* porous organosilicate glass (SiCOH) with two methyl groups to three Si (modelled as Si27C18O45H54), reaction Si-CH3 + CH3OH → Si-OCH3 + CH4 of one molecule with one Si-CH3 bond, at one 1.84 Å bond picked for a low transition state, with the attacked Si bonded to 3 O and 1 C, and the leaving C to 3 H and 1 Si at angles of 110°, 111° and 111° to the bond: rev-vdW-DF2 on r2SCAN+rVV10 geometries (remark: not checked against measurements; the glass is a bond-switching model) ΔE(free molecule + empty glass → pre-reaction complex) -0.51 eV